First-principles data

Task: estimate the r2SCAN meta-GGA result for the (201) facet of tetragonal Nb2TaB2 (P4/mbm).
Answer: work function 4.31 eV

Task: estimate the r2SCAN meta-GGA result for the (21-30) surface of Li2RuSi3 (P63/mmc).
Answer: work function 3.99 eV